DFT results

crystal, functional, surface free energy [J m⁻²], Δμ at which the surface clears [eV], surface stress (mean) [N/m], margin to a phase boundary [eV]
Ge in Si(001) at +2.7% strain under Sb at Δμ = −0.48 eV, LDA, 0.915, -0.953, 0.324, 0.44